First-principles data

At the DFT-r2SCAN level, Nb₂GdO₆ (P-1) shows a m*_DOS (electrons) of 6.6 m₀, an effective conduction band density of states (300 K) of 4.2e+20 per cm³, a spin splitting between the conduction band edges of 0.12 eV, a hole mass of 2.3 m₀ and a m*_DOS,h of 3.4 m₀. At the DFT-r2SCAN level, BiCaF₆ (R-3) shows a m*_DOS (electrons) of 9.0 m₀, an effective conduction band density of states (300 K) of 6.7e+20 per cm³, a m*_DOS,h of 28 m₀, a valence band effective density of states Nv at 300 K of 3.7e+21 per cm³ and a spacing between the uppermost valence band and the next one of like spin of 2.29 eV.